{"formula": "KIrSe2", "sg": "R-3m", "xc": "r2SCAN", "remark": "without LO-TO splitting", "top optical phonon [cm⁻¹]": 216}
{"formula": "hexagonal SrIn5", "sg": "P6/mmm, No. 191", "xc": "HSE06", "calculated band gap [eV]": 0.00}
{"formula": "cubic Sr2ScSbO6", "sg": "Fm-3m, No. 225", "xc": "r2SCAN+D3(BJ)", "mean electronic relative permittivity": 3.863, "long-wavelength refractive index (mean over directions)": 1.965, "birefringence (extraordinary less ordinary index)": 0.000}
{"formula": "CoTe", "sg": "P63/mmc", "case": "on the lattice of CrTe", "xc": "MACE-MPA-0 (machine-learned potential)", "lowest optical phonon at the zone centre (negative if imaginary) [cm⁻¹]": -31.82}
{"formula": "CaAgSeCl", "sg": "R-3m", "xc": "optB88-vdW", "remark": "doubtful: it relaxed to a cell whose proportions differ from the given one's by over 8%", "bulk modulus [GPa]": 44}
{"formula": "hexagonal CuAlS2", "sg": "P6_3/mmc, No. 194", "xc": "PBEsol", "static permittivity": 10.0, "expt.": "CuAlS2 (I-42d): static permittivity 7"}
{"formula": "rhombohedral RbBaSrTlI6", "sg": "R3, No. 146", "xc": "PET-OMAD-S+D3(BJ) (machine-learned potential)", "remark": "doubtful: it relaxed to a cell whose proportions differ from the given one's by over 8%", "elastic constant C44 [GPa]": 5.54, "highest zone-centre vibration of the computed cell [cm⁻¹]": 131.7, "energy of mixing from RbBa2TlI6 and RbSr2TlI6 in the R3 structure [meV/atom]": 2.100, "Poisson's ratio (Hill average)": 0.414, "longitudinal speed of sound in a polycrystal [km/s]": 1.942, "transverse speed of sound in a polycrystal [km/s]": 0.743}
{"formula": "cubic CaLa2Se4", "sg": "Fd-3m, No. 227", "xc": "PBEsol", "lowest optical phonon at the zone centre (negative if imaginary) [cm⁻¹]": 27.39, "mean electronic relative permittivity": 5.632, "long-wavelength refractive index (mean over directions)": 2.373, "birefringence (extraordinary less ordinary index)": 0.000}
{"formula": "Nb2MoPd", "sg": "P4/mmm", "xc": "HSE06", "elastic constant C13 [GPa]": 160.3, "elastic constant C33 [GPa]": 271.3, "elastic constant C44 [GPa]": 62.25, "Poisson's ratio (Hill average)": 0.370, "longitudinal speed of sound in a polycrystal [km/s]": 5.460, "transverse speed of sound in a polycrystal [km/s]": 2.477}
{"formula": "rhombohedral In3Al4Sb7", "sg": "R3m, No. 160", "xc": "r2SCAN+rVV10+SOC", "energy of formation [eV per atom]": -0.21}
{"formula": "rhombohedral Cd2HgZn2Se5", "sg": "R3m, No. 160", "xc": "Stillinger-Weber (force field)", "lowest optical phonon at the zone centre (negative if imaginary) [cm⁻¹]": 32.40}
{"formula": "tetragonal NiAuIn2", "sg": "P4/mmm, No. 123", "case": "at 10 GPa", "xc": "r2SCAN", "volume [Å³ per atom]": 16.2}
{"formula": "monoclinic Ta2Rh3Au", "sg": "Pm, No. 6", "xc": "HSE06", "volume [Å³ per atom]": 15.5}
{"formula": "orthorhombic FePt5", "sg": "Cmmm, No. 65", "xc": "r2SCAN+rVV10", "volume [Å³ per atom]": 14.7}
{"formula": "rhombohedral TiMo2Nb3C3", "sg": "R3, No. 146", "xc": "PBEsol", "elastic constant C33 [GPa]": 440.2, "elastic constant C44 [GPa]": 79.72, "Poisson's ratio (Hill average)": 0.293, "longitudinal speed of sound in a polycrystal [km/s]": 7.062, "transverse speed of sound in a polycrystal [km/s]": 3.819, "elastic Debye temperature [K]": 538.9}
{"formula": "monoclinic ordered Si0.5Ge0.5S2", "sg": "P2_1, No. 4", "xc": "LDA", "bulk modulus [GPa]": 21}